When polar orthorhombic (Pca21) ZrO2 with Nd on 6.25% of the cation sites and compensating vacancies on 1.56% of the O sites ((001) film at -2% biaxial strain, one quasi-random Zr30Nd2O63 cell, uniform polarization reversal with the polar and spacer layers swapping roles) is calculated with HSE06 on r2SCAN+rVV10 geometries (remark: 4f levels left out), the calculated energy gap (at the transition state) is 5.00 eV.